Calculated properties

TiHf4NbC6 [P3m1], neutral Nb-on-Ti antisite defect, pure-element reservoirs, 48-atom supercell by r²SCAN+SOC (remark: doubtful: it includes the strain energy of another functional's geometry) => defect formation energy 0.2 eV
PtAgCu2 [P4/mmm] by DFT-PBEsol => density of states within about 0.2 eV of the Fermi level 0.359 states/eV per atom, mean Fermi velocity 7.696 10⁵ m/s, shear modulus (Hill average) 55.88 GPa, Young's modulus (Hill average) 151.4 GPa, elastic constant C11 258.1 GPa, elastic constant C12 116.2 GPa